HSE06+D3(BJ) run on NbV2Se4Te2 (P3m1), spins ferromagnetic finished: largest spin moment on one atom = 1.322 μB
PBEsol run on CdGd3O (R-3m), -3% uniaxial strain along [0001] finished: largest spin moment on one atom = 6.934 μB, energy relative to the unstrained cell = 7.073 meV/atom, uniaxial stress, positive in tension = -3.486 GPa
PBEsol run on Co2CrGaO6 (R3) (remark: doubtful: a reported test of magnetic order or of stability may not show what is said of it) finished: largest spin moment on one atom = 2.532 μB
r²SCAN run on half-Heusler TbPtSb finished: largest spin moment on one atom = 5.870 μB
r2SCANh run on Sr2CrTaO6 (P4/mbm) (remark: not the ground state) finished: largest spin moment on one atom = 2.778 μB, median energy of the optical transitions = 9.297 eV
PBEsol run on MgCdCoAs2O8 (P1), +1.6% biaxial strain in the (001) plane finished: largest spin moment on one atom = 2.577 μB, energy relative to the unstrained cell = 2.739 meV/atom, mean in-plane stress, positive in tension = 2.412 GPa
PBE+U run on Fe4TiSnO8 (I-4m2) finished: largest spin moment on one atom = 3.730 μB
r²SCAN run on KSmO2 (R-3m) (remark: doubtful: the run may have ended in a false, metastable or unconverged electronic or spin state) finished: largest spin moment on one atom = 4.841 μB
PBEsol run on TaV2MoO6 (R3), +0.8% equibiaxial strain in (0001) finished: largest spin moment on one atom = 1.354 μB
PBEsol run on TaRuPt4 (F-43m) finished: largest spin moment on one atom = 1.081 μB, Poisson's ratio (Hill average) = 0.309, longitudinal speed of sound in a polycrystal = 4.826 km/s, transverse speed of sound in a polycrystal = 2.538 km/s, elastic Debye temperature = 336.6 K
PBEsol+SOC run on CeIrAl4Sn2 (P4/mmm) finished: largest spin moment on one atom = 0.758 μB, largest orbital moment on one atom, in size = 0.655 μB
PBEsol run on PtMn (P4/mmm) finished: largest spin moment on one atom = 3.443 μB, orbital moment of the most magnetic element = 0.040 μB; vs experiment: ordered moment = 4.3 μB (tetragonal, for Mn, 290 K)
r²SCAN run on hexagonal Rb2MnF6, magnetic ordering: ferromagnetic finished: largest spin moment on one atom = 2.781 μB
HSE06 run on perovskite FeTiO3 (Pnma) (remark: not the ground state) finished: largest spin moment on one atom = 3.673 μB; vs experiment: FeTiO3 (R-3): ordered moment = 4 μB (for Fe, approximate, neutron diffraction)
rev-vdW-DF2 run on TaNb2MoCo8 (P3m1), at 10 GPa (remark: doubtful) finished: largest spin moment on one atom = 0.000 μB
N12-SX run on C14H24N2NiO15P4 (C2/c), -2% equibiaxial strain in (001) finished: largest spin moment on one atom = 1.703 μB
PBEsol+SOC run on CsUF6 (R-3) finished: largest spin moment on one atom = 0.839 μB, largest orbital moment on one atom, in size = 0.943 μB
PBEsol run on NaNiTl2F6 (I4/mmm) finished: largest spin moment on one atom = 0.782 μB
HSE06 run on Mn2HfMoO8 (Cmmm) finished: largest spin moment on one atom = 3.351 μB
HSE06 run on AgTlMnTe2 (F222), at 2 GPa finished: largest spin moment on one atom = 4.406 μB
LDA+U run on CrAsSe (Pca2_1), FM configuration finished: largest spin moment on one atom = 3.003 μB
PBEsol+SOC run on KNiRhCl6 (P312) finished: largest spin moment on one atom = 1.411 μB, largest orbital moment on one atom, in size = 0.127 μB
HSE06 run on Fr2CuCl5 (P4/mmm) (remark: doubtful: the k-mesh, or the interpolation on it, may be too coarse) finished: largest spin moment on one atom = 0.658 μB
LDA run on BeMn2Se2Te (P3m1) (remark: not the ground state) finished: largest spin moment on one atom = 4.133 μB